## Cu3O4 (#14)
r2SCAN+rVV10 results
formation energy per atom: -0.71 eV/atom

## Na2SnO3 (C2/c)
r2SCAN+rVV10 results
formation energy per atom: -1.98 eV/atom
experiment: Na2SnO3 (phase not stated): formation enthalpy = -276 kcal/mol, or -1.99 eV/atom (298 K)

## YCuS2 (#62)
r2SCAN+rVV10 results
formation energy per atom: -1.61 eV/atom

## Ta4O7Cl5 (Cmmm)
r²SCAN results
formation energy per atom: -2.49 eV/atom

## TiCrGe (#139)
r²SCAN results
formation energy per atom: -0.44 eV/atom

## Fe2F7 (Imma)
PBE+U results
formation energy per atom: -2.40 eV/atom

## CdMn3S4 (#31)
r2SCAN+rVV10 results
formation energy per atom: -1.01 eV/atom

## TiAu4 (#87)
PBE results
formation energy per atom: -0.30 eV/atom